First-principles data

## InGaAs2, recoiling In atom, CuAu-ordered zinc blende structure, bonded to 4 As, 144-atom cell at 0 K, kicked about 3° off [001], 50° from pointing at a bonded neighbour, on a line that passes 2.0 Å from the As atom 1.7 Å ahead, one trajectory after a recoil of 18.8 eV
r2SCAN molecular dynamics results
instantaneous KE of the primary recoil (t = 7.02 fs): 18.08 eV
instantaneous KE of the primary recoil (t = 11.13 fs): 17.13 eV
instantaneous KE of the primary recoil (t = 15.36 fs): 15.90 eV
instantaneous KE of the primary recoil (t = 22.02 fs): 14.16 eV
instantaneous KE of the primary recoil (t = 33.93 fs): 12.31 eV
instantaneous KE of the primary recoil (t = 49.04 fs): 11.28 eV

## BN, recoiling N atom, hexagonal BN structure, bonded to 3 B, 192-atom cell at 0 K, at r2SCAN+rVV10's lattice, kicked along [-0.1 -0.52 0.62 1], 77° from pointing at a bonded neighbour, on a line that passes 1.2 Å from the B atom 3.0 Å ahead, one trajectory after a recoil of 24.8 eV
r2SCAN molecular dynamics results
instantaneous KE of the primary recoil (t = 2.43 fs): 23.49 eV
instantaneous KE of the primary recoil (t = 3.66 fs): 22.09 eV
instantaneous KE of the primary recoil (t = 5.54 fs): 19.36 eV
instantaneous KE of the primary recoil (t = 8.2 fs): 15.08 eV
instantaneous KE of the primary recoil (t = 11.98 fs): 9.91 eV
instantaneous KE of the primary recoil (t = 17.67 fs): 4.76 eV